Computed values

According to GGA-PBE, a (110) slab of zinc-blende Si<sub>0.5</sub>Ge<sub>0.5</sub> (15.7 Å film, hydrogen-capped) (remark: doubtful: it includes the strain energy of another functional's geometry) has a surface energy relative to the bulk and H2 molecules of 0.268 J/m².